{"formula": "Lu2Rh2Sb", "sg": "Immm", "case": "on the lattice of La2Rh2Sb", "xc": "PBEsol", "calculated energy gap [eV]": 0.00}
{"formula": "B20 RuSi", "case": "ε = +1% along [110], all other strain components zero", "xc": "r²SCAN", "lowest q = 0 optical phonon frequency ν_opt (minus sign if imaginary) [1/cm]": 164.7}
{"formula": "Y3Sc2InN6", "sg": "P2/m", "xc": "vdW-DF2", "electron effective mass [m₀]": 0.30}
{"formula": "orthorhombic In2Ga3BSb6", "sg": "Pmm2", "xc": "BEEF-vdW", "remark": "doubtful: it includes the strain energy of another functional's geometry", "formation energy from the elements [eV/atom]": 0.07}
{"formula": "bixbyite In2O3", "case": "(111) plane strained biaxially by +3%, remaining dimensions unchanged", "xc": "r²SCAN+D3(BJ)", "one-third of the trace of the high-frequency dielectric tensor": 4.546, "direction-averaged n(0)": 2.132, "observed": "unstrained In2O3 (Ia-3): electronic permittivity = 3.95, refractive index = 1.95 (at 1250 nm)"}
{"formula": "β-CoGa", "case": "uniaxially strained by -1% along [001]", "xc": "HSE06", "density of states within about 0.2 eV of the Fermi energy [states/eV per atom]": 0.282, "mean Fermi speed [10⁵ m/s]": 4.126, "total energy per atom referenced to zero strain [meV per atom]": 0.914, "uniaxial stress σ (positive in tension) [GPa]": -2.396}
{"formula": "tetragonal Ag2ZnSiO4", "sg": "I-42m", "xc": "DD-r²SCANH", "calculated lowest direct bandgap [eV]": 3.299}
{"formula": "Ba", "sg": "Im-3m", "case": "+3% biaxial strain in the (001) plane, other dimensions held", "xc": "r²SCAN", "average distance from each atom to its closest neighbor [Å]": 4.478, "shortest Ba–X distance (X in the first shell) [Å]": 4.478, "maximum first-shell Ba–neighbour separation r_max [Å]": 4.478}